Formula  Symmetry  Theory  Remark  ω_max(Γ) [cm⁻¹]
ordered Hf0.25Zr0.75O2  #21  MACE-MPA-0 (machine-learned potential)  without LO-TO splitting  688